Simulation summary

The (130) facet of MoSiB (space group Cmcm, No. 63) was studied in DFT (r2SCAN), where its vacuum work function equals 4.70 eV.
Within DFT (r2SCAN), the (110) surface of Tb5Zn4Tl (space group P4/mmm) is found to have a vacuum work function of 3.61 eV.
The (100) facet of Pt₂MnAl (space group I4/mmm, No. 139) was studied in DFT (r2SCAN), where its vacuum work function equals 4.77 eV.
Within DFT (r2SCAN), the (10-1) facet of NaZnGe (space group P2₁/c, No. 14) is found to have a vacuum work function of 3.50 eV.
Within DFT (r2SCAN), the (010) facet of W₂Si (space group Fddd, No. 70) is found to have a vacuum work function of 4.24 eV.
Within DFT (r2SCAN), the (112) surface of MgCuAg2 (space group I4/mmm) is found to have a vacuum work function of 4.32 eV.
The (100) facet of B20 AuBe was studied in DFT (r2SCAN), where its vacuum work function equals 4.75 eV.
The (0001) facet of Fe₃InGe₂ (space group P6/mmm, No. 191) was studied in DFT (r2SCAN), where its vacuum work function equals 5.00 eV.
Within DFT (r2SCAN), the (114) facet of Ca₂Pt₇InP₃ (space group I-4m2, No. 119) is found to have a vacuum work function of 4.49 eV.
Within DFT (r2SCAN), the (101) facet of Mn₂Fe₃Al₄ (space group C2/m, No. 12) is found to have a vacuum work function of 4.50 eV.
Within DFT (r2SCAN), the (111) facet of Y₂CuS (space group Cmcm, No. 63) is found to have a vacuum work function of 2.95 eV.
Within DFT (r2SCAN), the (100) facet of Zr₄CoCu (space group I422, No. 97) is found to have a vacuum work function of 3.68 eV.